formula & space group & method & remark & bulk modulus B [GPa] \\
\hline
TaVP$_2$O$_{10}$ & P4mm & MACE-MPA-0 (machine-learned potential) & - & 83 \\
Fe4CoIr7 & Cmmm & PET-OMat-S (machine-learned potential) & not the ground state & 154 \\
MgAgInSe3 & Cm & N12 & - & 47 \\
La$_5$CS$_4$ & I4/m & PBEsol & - & 90 \\
LiCd$_2$GaSe$_4$ & I-42m & PBEsol & - & 45 \\
Ba$_3$Rh$_3$CuIr$_2$Sn$_6$ & F222 & PET-MAD-S 1.6 (machine-learned potential) & - & 62 \\
HgPb$_2$Br$_4$ & C2/m & PBEsol & - & 10 \\
Fe$_4$Pt$_4$Pd$_2$MnNi$_5$ & P2/m & PET-OMat-S (machine-learned potential) & - & 170 \\